compound, space group, method, calculated least direct gap [eV]
Mn2VF8, I-42m, HSE06 hybrid DFT, 2.05